Calculated properties

bare MgO(100), Si atom (in a molecule with no bond to the surface; bonded to N and 3 C; one of 2 alike) of intact adsorbed SiMe3(NHSiMe3), coverage 0.71 per nm² by r²SCAN+rVV10 -> Si-N bond distance 1.74 angstrom, Si-C bond distance 1.87 angstrom, height relative to the topmost heavy atom of the surface before adsorption 4.1 angstrom